{"compound": "AuPS2", "space_group": "Cm, #8", "system": "+2.4% strain along [001], no Poisson relaxation", "method": "r2SCAN+D3(BJ)", "energy relative to the unstrained cell [meV/atom]": 2.809, "uniaxial stress, positive in tension [GPa]": 1.704}
{"compound": "YTaN2", "space_group": "P63/mmc, #194", "method": "TM", "volume [Å³ per atom]": 12.0}